First-principles data

## gadolinium arsenide [Fm-3m, No. 225]
r²SCAN results
site-resolved spin magnetic moment of Gd: 7.04 μ_B